Calculated properties

monoclinic Ba<sub>2</sub>SrPbTe<sub>2</sub>S<sub>2</sub> [P2/m] by vdW-DF-cx (remark: doubtful) -> mean electron effective mass 0.28 electron masses